Calculated properties

Q: What does HSE06 on r2SCAN+rVV10 geometries give for the antipolar Pbca phase of ZrO2 with Pb substituted on 6.25% of the cation sites and 3.12% of the O sites vacant for charge compensation (σ = 0, single SQS configuration, Zr30Pb2O62) (remark: not checked against measurements)?
A: The ΔE relative to the polar Pca2_1 phase is -6.9 meV per formula unit.

Q: What does PBEsol + Boltzmann transport with a constant relaxation time give for hexagonal HfOsP [P-62m, no. 189] (r²SCAN geometry) (remark: the same calculation in r2SCAN missed its lab check on Hall coefficients for a constant mean free path; a component's sign depends on the scattering that is assumed; so anisotropic that a polycrystal's value can lie far from the mean)?
A: The 295 K ordinary Hall coeff. (low field, B along a, − for electrons, + for holes) is -0.914 ×10⁻¹⁰ m³/C, the ordinary Hall resistivity per unit field ρ_H/B at 295 K for weak B along c (negative for electron-like conduction) is 15.9 ×10⁻¹⁰ m³/C and the ordinary ⟨R_H⟩ (295 K, B → 0, orientation average) is 4.69 ×10⁻¹⁰ m³/C.

Task: estimate the r2SCAN-D4//PBE0-D3(BJ) result for the gas-phase reaction Hf(NiPr2)(OMe)3 → Hf(OMe)3 + NiPr2 (remark: not checked against measurements).
Answer: bond dissociation enthalpy at 298 K 346.8 kJ/mol

Task: estimate the PBE0-D3(BJ) result for gaseous Sc(acac)3 (acac: acetylacetonato).
Answer: r(Sc-O) between the central atom and the ligand 2.088 Å, partial charge on the central Sc from IAO population analysis 1.48 e and Bader charge of the central Sc atom 2.22 e